Calculated properties

Compound	Symmetry	Functional	Energy of formation [eV per atom]
hexagonal Co5CuGe3	P63/mcm, No. 193	PET-OMat-S (machine-learned potential)	-0.11